DFT results

* ilmenite-type ZnSiO3 in R-3, Pt substituting for Zn, 12.5% Pt: PBEsol (remark: doubtful) calculated largest energy gap near the Fermi level 1.007 eV
* orthorhombic CdHg3ZnSe5 in Imm2, no. 44, neutral Zn antisite on the Hg site (Zn_Hg) (site 1 of 3), supercell size: 30 atoms: r²SCAN average outward breathing displacement of the defect's nearest neighbours -0.189 Å, largest host-atom relaxation distance 0.192 Å
* orthorhombic Sc2ZrNi4Si4 in Immm, no. 71: MACE-MPA-0 (machine-learned potential) isotropic shear modulus μ (Hill approximation) 91.38 GPa, isotropic Young's modulus in the Voigt–Reuss–Hill (VRH) scheme 226.7 GPa, Poisson's ratio from the Hill-averaged bulk and shear moduli 0.240
* hexagonal ZrSeTe in P6_3mc, no. 186, two-dimensional crystal, 5-layer: r2SCAN+D3(BJ) ionization potential 4.99 eV
* orthorhombic Ge2STe in Pmc2_1, no. 26, two-dimensional crystal, 4-layer: rVV10 hole eff. mass (directional harmonic avg.) 0.424 m₀
* monoclinic Ta3Si5C8 in Pm, no. 6, Ga substitutional on Si (Ga_Si) (site 4 of 5), substituted fraction x = 1/10: HSE06 ΔE_sub 0.35 eV
* BaLaAuTe3 in P21/m: HSE12 calculated largest energy gap near the Fermi level 1.359 eV, calculated ε(lowest unoccupied) − ε(highest occupied) 1.359 eV
* trigonal Sc6PtBi2 in P31m, no. 157, neutral Pt antisite on the Bi site (Pt_Bi), 27-site supercell, all Δμ = 0 relative to the elemental phases: r²SCAN energy of formation -0.54 eV
* cubic Ni2AuIn in Fm-3m, no. 225: r²SCAN a-axis length 6.128 Å, ρ 12.39 g/cm^3, mean nearest-neighbor separation 2.654 Å, average distance between Ni and its 8 nearest neighbours 2.654 Å
* BaMnRhP2 in I-4m2, Co substituting for Mn, 1 in 5: PBEsol ΔE_sub -0.23 eV
* V6IrAu in Pm-3, neutral Au-on-V antisite, 32-atom cell: PBEsol DOS near EF (about ±0.4 eV) 1.033 states/eV per atom
* monoclinic In2Ga2BAs5 in Cm, no. 8, neutral In interstitial (In_i), 50-site supercell, all Δμ = 0 relative to the elemental phases: r2SCAN+D3(BJ)-ATM (remark: doubtful: it includes the strain energy of another functional's geometry) energy of formation 1.77 eV
* monoclinic Zn3PBrI2 in Pm, no. 6, neutral I vacancy (V_I) (3-fold site), supercell size: 28 atoms: HSE06 calculated largest energy gap near the Fermi level 1.057 eV, calculated ε(lowest unoccupied) − ε(highest occupied) 1.057 eV, cell spin magnetic moment 1 μB, maximum atom-resolved spin moment 0.091 μB
* orthorhombic Ta5WMo6 in Immm, no. 71, neutral N in an interstitial position (N_i), 24-site supercell, all Δμ = 0 relative to the elemental phases: HSE06 (remark: doubtful: it includes the strain energy of another functional's geometry) energy of formation -0.99 eV
* CrRh3 in P63/mmc, (0001) surface, 6.3 Å film: PET-OMat-S (machine-learned potential) surface energy 2.19 J/m2
* RuAsTe in P21/c, (001) surface, 5.9 Å film: optB88-vdW (remark: doubtful) WF 4.98 eV
* Sr2Sn, (001) slab, around 10 Å in thickness: HISS calculated minimum direct band gap 0.475 eV
* monoclinic In2Sb2Te5S in Cm, no. 8: r2SCAN+D3(BJ) ρ 6.153 g/cm^3, mean nearest-neighbor separation 2.860 Å, a-axis length 21.59 Å, b lattice parameter 4.193 Å, length of lattice vector c 7.221 Å, lattice angle β of the conventional cell 109.3 °
* Cd2HgZn3Se6 in Cm, Cl substituting for Se (next to 1 Cd, 2 Hg and 1 Zn), 1 in 18: PBEsol ΔE_sub 0.31 eV
* WCr2, (001) film, about 13 Å thick, with V for the outermost Cr: LDA magnetization M 0.26 μB per atom
* CoPS in Pca21, (100) surface, 10.7 Å film: LDA electron affinity χ 5.03 eV
* hexagonal ScRuGa in P-62m, no. 189, neutral Ga vacancy (V_Ga) (next to 6 Ru and 3 Sc), 27-site supercell, all Δμ = 0 relative to the elemental phases: HSE06 (remark: doubtful: it includes the strain energy of another functional's geometry) energy of formation 3.49 eV
* hexagonal TaCo6Ge6 in P6/mmm, no. 191, (10-11) surface plane, 7.5 Å thick film: PET-OMat-S (machine-learned potential) surface energy 1.39 J/m2
* monoclinic CaP4 in P2_1/c, no. 14, neutral P vacancy (V_P) (4-fold site), supercell size: 30 atoms: r²SCAN cell spin magnetic moment 1 μB, maximum atom-resolved spin moment 0.254 μB